First-principles data

An In atom (bonded to 6 O at 2.12 to 2.30 Å) in a-InZnO (In:Zn = 1:2) (defect-free, quenched sample 6) was studied in DFT-r2SCAN (remark: such values missed their lab check, which had only other elements; a learned potential made the glass), where its C_Q(¹¹⁵In) equals 108 MHz and its electric-field-gradient (EFG) asymmetry η equals 0.77.

An In atom (bonded to 5 O; 2.99 Å from the defect) at interstitial H (charge +1; as a hydroxyl; nearest metals Ga at 2.2 Å, Ga at 2.4 Å, Zn at 2.5 Å, In at 3.0 Å and In at 3.0 Å) in amorphous In-Ga-Zn oxide (In:Ga:Zn = 3:2:1) was studied in LAK on r²SCAN geometries (remark: such values missed their lab check, which had only other elements; a learned potential made the glass), where its C_Q(¹¹⁵In) equals 254 MHz.

An In atom (bonded to 5 O; to 6 O without the defect; 2.41 Å from the defect) at an O vacancy (charge 0; the missing O was bonded to 4 In; nearest metals In at 1.8 Å, In at 1.9 Å, In at 2.4 Å, In at 2.5 Å and Ga at 3.5 Å) in a-InGaO (In:Ga = 2:1) was studied in HSE06 on r²SCAN geometries (remark: such values missed their lab check, which had only other elements; a learned potential made the glass; the sign means little, as η is near 1), where its C_Q(¹¹⁵In) equals -277 MHz.

An In atom (neighbours O at 2.04, 2.09, 2.11, 2.21 and 2.38 Å; nearest metal Zn at 3.13 Å; 2.57 Å from the defect) at interstitial H (charge +1; as a hydroxyl; nearest metals In at 2.6 Å, In at 2.7 Å, In at 2.7 Å, In at 3.0 Å and In at 3.1 Å) in amorphous In-Ga-Zn oxide (In:Ga:Zn = 4:1:1) was studied in LAK on r²SCAN geometries (remark: such values missed their lab check, which had only other elements; a learned potential made the glass), where its C_Q(¹¹⁵In) equals 343 MHz and its electric-field-gradient (EFG) asymmetry η equals 0.76.

Within LAK on r²SCAN geometries, an In atom (bonded to 5 O; 3.31 Å from the defect) at an O vacancy holding two H (charge 0; as two H on metals; the missing O was bonded to 2 In and 1 Zn; nearest metals Zn at 1.9 Å, In at 2.2 Å, In at 2.4 Å, Zn at 3.2 Å and In at 3.4 Å) in a-InZnO (In:Zn = 5:1) (remark: such values missed their lab check, which had only other elements; a learned potential made the glass; the structure isn't a minimum in HSE06; the sign means little, as η is near 1) is found to have a C_Q(¹¹⁵In) of -194 MHz.

Within DFT-r2SCAN, an In atom (bonded to 5 O; 3.67 Å from the defect) at an O vacancy with one H 2.7 Å away (charge -1; as H on metal; the missing O was bonded to 3 In and 1 Zn; the metals nearest to the vacant site are In at 1.5 Å, In at 2.1 Å, Zn at 2.2 Å, In at 2.4 Å and In at 3.7 Å) in a-InZnO (In:Zn = 2:1) (remark: such values missed their lab check, which had only other elements; a learned potential made the glass; it may ionize in a larger cell; metals trap two of the electrons, and in HSE06 such forms are almost never as stable as charge +1) is found to have a C_Q(¹¹⁵In) of 217 MHz and an electric-field-gradient (EFG) asymmetry η of 0.44.

An In atom (bonded to 5 O and 1 H; to 5 O without the defect; 2.12 Å from the defect) at interstitial H (charge -1; as H on metal; nearest metals In at 1.9 Å, In at 2.1 Å, Ga at 2.3 Å, Ga at 2.6 Å and In at 2.8 Å) in amorphous In-Ga-Zn oxide (In:Ga:Zn = 10:1:1) was studied in DFT-r2SCAN (remark: such values missed their lab check, which had only other elements; a learned potential made the glass; usually not the lowest form at this charge), where its C_Q(¹¹⁵In) equals -210 MHz and its electric-field-gradient (EFG) asymmetry η equals 0.60.

Within HSE06 on r²SCAN geometries, an In atom (bonded to 5 O; 3.78 Å from the defect) at interstitial H (charge -1; as H on metal; nearest metals In at 1.7 Å, Ga at 2.7 Å, In at 2.8 Å, Ga at 2.8 Å and Ga at 3.4 Å) in a-InGaO (In:Ga = 1:1) (remark: such values missed their lab check, which had only other elements; a learned potential made the glass; usually not the lowest form at this charge) is found to have a C_Q(¹¹⁵In) of 150 MHz.

Within HSE06 on r²SCAN geometries, an In atom (bonded to 5 O; 2.59 Å from the defect) at interstitial H (charge +1; as a hydroxyl; nearest metals Zn at 2.3 Å, Zn at 2.3 Å, Zn at 2.6 Å, In at 2.6 Å and In at 2.8 Å) in a-InZnO (In:Zn = 1:1) (remark: such values missed their lab check, which had only other elements; a learned potential made the glass) is found to have a C_Q(¹¹⁵In) of -287 MHz.

Within LAK on r²SCAN geometries, an In atom (bonded to 6 O; 3.87 Å from the defect) at an O vacancy (charge 0; the missing O was bonded to 1 In and 3 Ga; nearest metals Ga at 1.6 Å, Ga at 1.7 Å, Ga at 2.3 Å, In at 2.7 Å and Ga at 3.2 Å) in a-InGaO (In:Ga = 1:2) (remark: such values missed their lab check, which had only other elements; a learned potential made the glass; the sign means little, as η is near 1) is found to have a C_Q(¹¹⁵In) of -105 MHz.

Within DFT-r2SCAN, an In atom (bonded to 6 O; 2.78 Å from the defect) at interstitial H (charge -1; as a hydroxyl; nearest metals In at 2.6 Å, In at 2.7 Å, In at 2.8 Å, In at 3.5 Å and In at 3.6 Å) in non-crystalline In2O3 (remark: such values missed their lab check, which had only other elements; a learned potential made the glass; the structure isn't a minimum in HSE06; it may ionize in a larger cell; metals trap two of the electrons, and in HSE06 such forms are almost never as stable as charge +1; includes a lasting rearrangement of the glass) is found to have a C_Q(¹¹⁵In) of 251 MHz and an electric-field-gradient (EFG) asymmetry η of 0.35.

Within LAK on r²SCAN geometries, an In atom (bonded to 5 O and 1 H; to 5 O without the defect; 2.18 Å from the defect) at an O vacancy with one H 2.3 Å away (charge -1; as H on metal; the missing O was bonded to 3 In; the metals nearest to the vacant site are In at 1.3 Å, In at 2.0 Å, In at 2.5 Å, In at 3.7 Å and In at 3.8 Å) in a-InGaO (In:Ga = 3:1) (remark: such values missed their lab check, which had only other elements; a learned potential made the glass; the structure isn't a minimum in HSE06; it may ionize in a larger cell; metals trap two of the electrons, and in HSE06 such forms are almost never as stable as charge +1) is found to have a C_Q(¹¹⁵In) of 161 MHz.

An In atom (bonded to 6 O; 3.13 Å from the defect) at interstitial H (charge -1; as a hydroxyl; nearest metals Ga at 2.3 Å, In at 2.7 Å, In at 2.8 Å, In at 3.1 Å and Ga at 3.2 Å) in amorphous indium gallium zinc oxide with an atomic ratio of In:Ga:Zn = 2:3:1 was studied in LAK on r²SCAN geometries (remark: such values missed their lab check, which had only other elements; a learned potential made the glass; it may ionize in a larger cell; metals trap two of the electrons, and in HSE06 such forms are almost never as stable as charge +1), where its C_Q(¹¹⁵In) equals 184 MHz.

An In atom (bonded to 6 O; 3.51 Å from the defect) at an O vacancy (charge 0; the missing O was bonded to 3 In and 1 Zn; nearest metals In at 2.0 Å, In at 2.1 Å, Zn at 2.5 Å, In at 2.7 Å and Zn at 2.9 Å) in amorphous indium gallium zinc oxide with an atomic ratio of In:Ga:Zn = 3:1:1 was studied in LAK on r²SCAN geometries (remark: such values missed their lab check, which had only other elements; a learned potential made the glass; it may ionize in a larger cell), where its C_Q(¹¹⁵In) equals -117 MHz.

Within DFT-r2SCAN, an In atom (bonded to 5 O at 2.08 to 2.24 Å) in a-InZnO (In:Zn = 1:3) (defect-free, quenched sample 5) (remark: such values missed their lab check, which had only other elements; a learned potential made the glass; the sign means little, as η is near 1) is found to have a C_Q(¹¹⁵In) of -135 MHz and an electric-field-gradient (EFG) asymmetry η of 0.95.